First-principles data

[GGA-PBEsol] Mn4NiAl5 (P4/mmm): density ρ = 5.489 g cm⁻³, mean nearest-neighbour (NN) spacing = 2.542 Å, unit cell dimension a = 2.751 Å, c = 16.52 Å, average of the 12 shortest interatomic distances from the Ni site = 2.569 Å
[HSE06] CsB3S5 (P1): density ρ = 2.487 g cm⁻³, mean nearest-neighbour (NN) spacing = 2.008 Å, unit cell dimension a = 5.488 Å, b = 6.073 Å, c = 7.137 Å, average of the 16 shortest interatomic distances from the Cs site = 3.950 Å
[r²SCAN] HfTi2Zn2Al2 (Cm), Cm order with 70% unlike pairs: density ρ = 6.700 g cm⁻³, mean nearest-neighbour (NN) spacing = 2.648 Å, unit cell dimension a = 8.360 Å, b = 5.810 Å, c = 9.598 Å, β (conventional cell) = 102.6 degrees
[r²SCAN] trigonal CsK₅Sb₂ (P3m1): density ρ = 2.622 g cm⁻³, mean nearest-neighbour (NN) spacing = 3.591 Å, unit cell dimension a = 6.130 Å, c = 11.13 Å, average of the 11 shortest interatomic distances from the Sb site = 3.819 Å
[HSE06+D3] monoclinic Si₂SSe₃ (C2/m), C2/m atomic arrangement with 0% mixed pairs: density ρ = 3.104 g cm⁻³, mean nearest-neighbour (NN) spacing = 2.225 Å, unit cell dimension a = 11.90 Å, b = 5.768 Å, c = 11.92 Å, β (conventional cell) = 121.7 degrees
[HSE06+D3] tetragonal CO₂ (carbon dioxide) (P4₂/mnm), starting from the P41212 structure: density ρ = 1.609 g cm⁻³, mean nearest-neighbour (NN) spacing = 1.162 Å, c = 4.817 Å, smallest separation between any carbon atom and another atom = 1.162 Å; vs lab value: CO2 (solid, Pa-3): density 1.568 g/cm³ (solid)
[r²SCAN] PtCu6Pb (P-6m2): density ρ = 11.92 g cm⁻³, mean nearest-neighbour (NN) spacing = 2.581 Å, unit cell dimension a = 5.412 Å, c = 4.304 Å, average of the 12 shortest interatomic distances from the Pb site = 2.723 Å
[GGA-PBEsol] rhombohedral HoCsSe₂ (R3̄m): density ρ = 6.064 g cm⁻³, mean nearest-neighbour (NN) spacing = 3.028 Å, unit cell dimension a = 4.194 Å, c = 24.58 Å, average of the 6 shortest interatomic distances from the Cs site = 3.536 Å
[r²SCAN] tetragonal Mn₅Ge₃ (I4/mcm): density ρ = 7.255 g cm⁻³, mean nearest-neighbour (NN) spacing = 2.512 Å, unit cell dimension a = 9.476 Å, c = 5.022 Å, average Mn-site bond length (first coordination sphere) = 2.732 Å
[HSE06] monoclinic Al₄Te₃O₃ (Cm): density ρ = 4.151 g cm⁻³, mean nearest-neighbour (NN) spacing = 2.048 Å, unit cell dimension a = 10.79 Å, b = 6.873 Å, c = 6.680 Å, β (conventional cell) = 119.5 degrees
[r²SCAN] orthorhombic In₄Sb₃Se (Pmm2): density ρ = 6.755 g cm⁻³, mean nearest-neighbour (NN) spacing = 3.004 Å, unit cell dimension a = 4.208 Å, b = 7.259 Å, c = 7.271 Å, average of the 6 shortest interatomic distances from the In site = 3.030 Å
[rev-vdW-DF2] orthorhombic TeOI₂ (Pmmn): density ρ = 5.069 g cm⁻³, mean nearest-neighbour (NN) spacing = 2.455 Å, unit cell dimension a = 4.270 Å, b = 13.89 Å, c = 4.390 Å, average Te-site bond length (first coordination sphere) = 1.844 Å
[r²SCAN] monoclinic BaGe₂O₅ (barium digermanate) (C2/m): density ρ = 6.080 g cm⁻³, mean nearest-neighbour (NN) spacing = 1.934 Å, unit cell dimension a = 16.38 Å, b = 3.847 Å, c = 9.556 Å, β (conventional cell) = 99.30 degrees
[r²SCAN] cubic Pt₇Ag (Fm3̄m): density ρ = 19.82 g cm⁻³, mean nearest-neighbour (NN) spacing = 2.794 Å, unit cell dimension a = 7.904 Å, average of the 12 shortest interatomic distances from the Pt site = 2.794 Å
[rev-vdW-DF2] tetragonal Ag₂MoTe₄ (I4̄2m) (remark: doubtful): density ρ = 6.370 g cm⁻³
[GGA-PBEsol] tetragonal Rb₂CdGeO₄ (I4̄): density ρ = 4.914 g cm⁻³, mean nearest-neighbour (NN) spacing = 2.096 Å, unit cell dimension a = 6.045 Å, c = 7.767 Å, average of the 4 shortest interatomic distances from the Rb site = 2.857 Å